compound, symmetry, functional, cell volume per atom [Å3/atom]
hexagonal V₂Ti₃Si₃, "P6₃/mcm, hexagonal", r²SCAN, 14.3